Compound	System	Theory	Remark	Activation energy for reaction out of the adsorbed state from the Arrhenius equation at 250 °C [eV]	log10 of the attempt frequency for reaction from the adsorbed state in s⁻¹ at 250 °C	Base-10 logarithm of the unimolecular rate constant from the adsorbed state in s⁻¹ at 250 °C	log10 of the reverse rate constant in s⁻¹ at 250 °C	log₁₀ of the forward reaction rate per surface site (s⁻¹) at 250 °C, back reaction ignored
dehydrated amorphous SiO2 with 1.4 free OH groups per nm² and strained, exposed Si atoms	reaction BCl3 → BCl2* + Cl*, 1.45 nm² cell, gas at 10 Pa	transition-state theory on r2SCAN+rVV10	this method missed its lab check on sticking probabilities; one patch of a glass that a learned potential made; the slab has a lower form	0.31	13.0	10.0	-3.5	2.2